We ran r²SCAN+U on Ba3Fe4CrO12 (C2) and found that its largest atomic moment is 3.65 μB, its magnetisation is 0.00 T and its lead of parallel spins over the best other order is -318 meV per magnetic atom.

When MnCr2SeS3 (Cm) is calculated with r2SCAN, the largest atomic moment is 4.29 μB, the magnetisation is 0.98 T and the lead of parallel spins over the best other order is 17 meV per magnetic atom. Measurements on MnCr2SeS3 (spinel, Fd-3m) find a saturation moment per atom of 0.42 μB (1.5 K, extrapolated to zero field, magnetization).

When orthorhombic dichromium pentoxide (Pmmn) is calculated with r²SCAN+U, the largest atomic moment is 0.74 μB, the magnetisation is 0.00 T and the lead of parallel spins over the best other order is -75 meV per magnetic atom.

When monoclinic Mn3Br8 (C2/m) is calculated with r²SCAN+rVV10 (remark: the magnetic order is undecided), the largest atomic moment is 4.36 μB, the magnetisation is 0.00 T, the size of the spin polarisation at Fermi level is 0.0 % and the lead of parallel spins over the best other order is -3 meV per magnetic atom.

We ran r2SCAN on orthorhombic YCoB4 (Cmmm) and found that its largest atomic moment is 0.88 μB, its magnetisation is 0.00 T, its size of the spin polarisation at Fermi level is 0.0 % and its lead of parallel spins over the best other order is -12 meV per magnetic atom.

When TiTaFe3Al (P63mc) is calculated with r2SCAN, the largest atomic moment is 2.08 μB, the magnetisation is 0.60 T and the size of the spin polarisation at Fermi level is 38 %.

We ran PBE on tetragonal Cs5GdS4 (I-4) and found that its largest atomic moment is 6.90 μB, its magnetisation is 0.19 T and its lead of parallel spins over the best other order is 0.0 meV per magnetic atom.

We ran PBE on monoclinic VSb2O5 (C2/c) and found that its largest atomic moment is 0.61 μB, its magnetisation is 0.00 T and its lead of parallel spins over the best other order is -16 meV per magnetic atom.

When rhombohedral CuUN2 (R-3m) is calculated with r2SCAN, the largest atomic moment is 0.96 μB, the magnetisation is 0.00 T and the lead of parallel spins over the best other order is -11 meV per magnetic atom.

When CuFe2O4 (P4122) is calculated with r2SCAN, the largest atomic moment is 3.74 μB, the magnetisation is 0.16 T and the lead of parallel spins over the best other order is -225 meV per magnetic atom. When CuFe2O4 (I41/amd) is measured, the saturation magnetisation is 0.17 T (298 K, slow-cooled).

We ran r²SCAN+U on pyrochlore Mn2Sc2O7 and found that its largest atomic moment is 2.64 μB and its magnetisation is 0.63 T.

We ran PBE on orthorhombic BaCrSe2 (Pnma) and found that its largest atomic moment is 3.06 μB, its magnetisation is 0.00 T and its lead of parallel spins over the best other order is -270 meV per magnetic atom.

When orthorhombic KNiCoSe3 (C222_1) is calculated with r2SCAN, the largest atomic moment is 2.06 μB, the magnetisation is 0.00 T, the size of the spin polarisation at Fermi level is 0.0 % and the lead of parallel spins over the best other order is -22 meV per magnetic atom.

When cubic Mn6FeGaN2 (Fm-3m) is calculated with r2SCAN, the largest atomic moment is 3.03 μB, the magnetisation is 0.00 T, the size of the spin polarisation at Fermi level is 0.0 % and the lead of parallel spins over the best other order is -10 meV per magnetic atom.

When Ti2Ni (Cmmm) is calculated with r2SCAN, the largest atomic moment is 0.31 μB, the magnetisation is 0.00 T, the size of the spin polarisation at Fermi level is 0.0 % and the lead of parallel spins over the best other order is -4 meV per magnetic atom.

When cubic TiMnIr2 (Fm-3m) is calculated with r²SCAN+rVV10, the largest atomic moment is 3.92 μB, the magnetisation is 1.00 T, the size of the spin polarisation at Fermi level is 14 % and the lead of parallel spins over the best other order is 64 meV per magnetic atom.